With r²SCAN, we obtain for Ca5Y3S8 (R-3m) a unit-cell parameter a of 7.916 Å and a c of 19.54 Å.

With HISS, we obtain for a neutral vacancy on the Nb sublattice (VNb) in Nb6NiAu (Pm-3) (periodic cell with 32 atoms) a mean density of states in a window of roughly ±0.4 eV centred on EF of 0.746 states/eV per atom.

With GGA-PBEsol, we obtain for substitutional Y on the Gd site (YGd) in GdAgSi (P-62m) (1 of 9 replaced) a mean density of states in a window of roughly ±0.4 eV centred on EF of 0.297 states/eV per atom, a spin polarization near the Fermi level of -19.76 %, a net μ_spin per cell of 56.24 μ_B and a maximum local spin moment of 7.000 μ_B.

With LDA, we obtain for the (010) surface of Ni2SnSb (Pbcm) (10.2 Å film) a mean density of states in a window of roughly ±0.2 eV centred on EF of 0.609 states/eV per atom.

Calculations on the (100) surface of CoNi3Al3 (Imm2) (6.6 Å film) with HSE yield a spin polarization near the Fermi level of -3.39 % and a maximum local spin moment of 1.994 μ_B.

With SevenNet-l3i5 (machine-learned potential), we obtain for BaSc2Ni9 (R-3m) a polycrystalline shear modulus in the Voigt-Reuss-Hill approximation of 42.50 GPa, a Young's modulus E in the Hill approximation of 114.5 GPa, an elastic stiffness constant C11 of 170.1 GPa, an elastic stiffness constant C12 of 100.3 GPa, an elastic stiffness constant C13 of 95.57 GPa and an elastic stiffness constant C33 of 208.3 GPa.

With PET-OMat-S (machine-learned potential), we obtain for a neutral Al-on-Sb antisite (AlSb) (site 4 of 4) in ordered Ga0.25Al0.75Sb (P3m1) (32-atom supercell, elemental reference states) a formation energy E_f of 2.15 eV.

With r²SCAN, we obtain for the (0001) surface of ScZr3In3 (P63/m) (9.8 Å film) a theoretical band-gap energy of 0.00 eV.

With r2SCAN+D3(BJ), we obtain for ordered Sb2Se0.5Te2.5 (P2/m) a V/N of 31.8 Å³/atom.

Calculations on La2CoPdC (P4/mmm) with r2SCAN-L yield a mean density of states in a window of roughly ±0.4 eV centred on EF of 0.548 states/eV per atom.

With PET-OMAD-S (machine-learned potential), we obtain for a neutral As-on-Ga antisite (AsGa) (site 1 of 6) in InGa6P2As5 (Cm) (28-atom supercell, elemental reference states) a formation energy E_f of 1.89 eV.

Calculations on substitutional Ga on the Zn site (GaZn) (4-fold site) in LaZn3N3 (P63/mmc) (1 of 18 replaced) with r²SCAN yield a substitutional energy of 0.39 eV.